| Compound | System | Functional | Remark | Result |
|---|---|---|---|---|
| a-Al₂O₃ with a surface OH coverage of 7.2 per nm² | reaction C10H23OSi* + H* → C10H24OSi at a full inhibitor layer of (dimethylamino)dimethyl(octyl)silane (bound by SiMe2(nOct)(NMe2) + H* → SiC10H23* + C2H7N; 2.7 per nm²), 1.11 nm² cell | transition-state theory on r²SCAN+rVV10 | this method missed its lab check on layers' densities and losses; crowded by its periodic images; one patch of a glass that a learned potential made; the slab has a lower form | Arrhenius parameter Ea for the forward rate constant at 250 °C 0.29 eV; log10 of the forward pre-exponential factor (in s⁻¹) at 250 °C 13.0; log10 of the forward rate constant in s⁻¹ at 250 °C 10.2; log10 kr (reverse reaction, kr in s⁻¹) at 250 °C 12.3 |
| a-HfO₂ with a surface OH coverage of 6.7 per nm² | reaction C6H12BO3* + H* → C6H13BO3 at a full inhibitor layer of pinacolborane (bound by HBpin + H* → BC6H12O2* + H2; 3.3 per nm²), 1.19 nm² cell | transition-state theory on rev-vdW-DF2//r²SCAN+rVV10 | r2SCAN+rVV10 missed its lab check on layers' densities and losses; one patch of a glass that a learned potential made | Arrhenius parameter Ea for the forward rate constant at 250 °C 1.12 eV; log10 of the forward rate constant in s⁻¹ at 250 °C 2.1; log10 kr (reverse reaction, kr in s⁻¹) at 250 °C 9.8; activation energy from the local Arrhenius slope for gaseous product desorption at 250 °C 1.14 eV; log10 k in s⁻¹ for the product desorption step at 250 °C 7.7 |